DFT results

Calculations on a neutral Mn vacancy in SnAgMn2Se4 (I-42m, #121) (simulation box of 32 atoms) with DFT-LDA yield a density of states within about 0.4 eV of the Fermi level of 0.303 states/eV per atom, a spin polarisation near the Fermi level of -9.35 %, a net spin moment of the cell of 3.801 μB and a largest spin moment on one atom of 4.432 μB.

With DFT-LDA, we obtain for La substituting for Sr in Sr2PdIn2Sn4 (I4/mmm) (1 in 8) a density of states within about 0.4 eV of the Fermi level of 0.497 states/eV per atom.

Calculations on the ZnNb4Ti4(100) surface (I4/mmm, #139) (18.7 Å slab) with r2SCAN+rVV10 yield a work function of 3.6 eV.

With DFT (PBEsol), we obtain for an Y substitutional on Ta in AlCo2Ta (Fm-3m, #225) (1 in every 8 substituted) a density of states within about 0.4 eV of the Fermi level of 0.556 states/eV per atom, a spin polarisation near the Fermi level of 12.19 %, a net spin moment of the cell of 13.59 μB and a largest spin moment on one atom of 0.932 μB.

With hybrid DFT (HSE06), we obtain for Al3In2Sb5 (I-4m2, #119) a lattice constant a of 4.466 Å, a lattice constant c of 31.57 Å, a density of 4.848 g/cm³, a mean distance to the nearest neighbour of 2.710 Å and a shortest distance between two atoms of 2.684 Å.

With DFT (PBEsol), we obtain for the Zn3Cd2STe4(11-20) surface (R3m, #160) (6.5 Å slab) an ionization potential of 5.4 eV.

Calculations on the (100) surface of Ru2Ni3Al5 (Cmmm) (6.1 Å film) with DFT (r2SCAN) yield a mean distance to the nearest neighbour of 2.485 Å, a distance between the film's outermost nuclei of 4.171 Å and a shortest distance between two atoms of 2.381 Å.

With DFT (r2SCAN), we obtain for Sn2CdMgO6 (R3, #146) a hole mass (harmonic mean over directions) of 2.214 m_e, a shear modulus (Hill average) of 66.59 GPa, a Young's modulus (Hill average) of 174.4 GPa, an energy of mixing from CdSnO3 and MgSnO3 in the R-3 structure of 8.741 meV/atom, a Poisson's ratio (Hill average) of 0.310 and a longitudinal speed of sound in a polycrystal of 6.125 km/s.